Computed values

Zn6SeTe5 in #156; PBE0@PBE; computed E_g^dir 2.269 eV
GeSn3Si2N8 in #5; HSE06@PBE; computed E_g^dir 2.501 eV
ScTaO4 in #115; GW (G₀W₀@PBE); computed E_g^dir 4.085 eV
C in #227; PBEsol0; computed E_g^dir 7.685 eV; vs experiment: smallest direct gap = 7.3 eV (diamond, 298 K)
Li2TiWO6 in #146; HSE06 hybrid DFT; computed E_g^dir 4.249 eV
BaSe in #225, same cell size and shape as BaS; PW91; computed E_g^dir 1.824 eV; vs experiment: unstrained BaSe (NaCl type, Fm-3m): smallest direct gap = 3.66 eV (single crystal, 2 K, direct gap at X point)
Na2OsO4 in #189; GGA-PBEsol; computed E_g^dir 0.309 eV
GeZnO2 in #166; PBE0@PBE; computed E_g^dir 2.256 eV
GeBi2Te4, two-dimensional structure, under an in-plane biaxial strain of -0.8%; optB88-vdW; computed E_g^dir 0.729 eV
ZnSnAs2 in #156; PBE0; computed E_g^dir 0.517 eV; vs experiment: ZnSnAs2 (I-42d): band gap = 0.67 eV
MgZnSe2 in P3m1; GW (G₀W₀@PBE); computed E_g^dir 2.882 eV
Na2TaNbO6 in #6; r2SCAN meta-GGA; computed E_g^dir 2.863 eV